First-principles data

* bare, unpassivated NiSi(010) (space group No. 62, Pnma setting, b shortest), surface Ni atom (bonded to H and 5 Si, and to Si of the adsorbate; 0.2 Å above the adsorbate-free surface's top heavy atom) beside intact adsorbed SiH3(NMe2), at a coverage of 0.89/nm²: RPBE ΔSCF on r2SCAN+rVV10 geometries (remark: its lab check passed, but had no case like this; the thin slab distorts; the surface is metastable, as it has a lower form; its calibration, in a metal, may not carry over) core-level Ni 2p3/2 binding energy (from the Fermi level, calibrated to one measured line) 853.25 eV
* bare Ni(111), surface Ni atom (bonded to 9 Ni, and to N of the adsorbate; 0.1 Å above the adsorbate-free surface's top heavy atom) beside the adsorbed product of the step NH3 → NH2* + H* (NH3 dissociates at a bond to H), coverage 1.20 per nm²: RPBE ΔSCF on r2SCAN+rVV10 geometries (remark: its calibration, in a metal, may not carry over; the product may have lower forms; about the mean of a spin-split line) core-level Ni 2p3/2 binding energy (from the Fermi level, calibrated to one measured line) 852.25 eV
* (101) face of alpha-cristobalite SiO2 carrying 4.9 hydroxyls per square nanometre as single silanols, Ni atom (in C5H5Ni; bonded to 5 C, and to O of the surface) of the adsorbed product of the step O-H* + NiCp2 → O-Ni(C5H5)* + CpH, at a coverage of 0.61/nm²: HSE06 ΔSCF on r2SCAN+rVV10 geometries (remark: its lab check passed, but had no case like this; its calibration, in a metal, may not carry over; the product may have lower forms; less sure, as electrons probably drifted into a level that the hole pulls down; about the mean of a spin-split line; functionals disagree widely; less sure for a transition metal in a compound) core-level Ni 2p3/2 binding energy (from the vacuum level of the adsorbate-free surface, calibrated to one measured line) 861.60 eV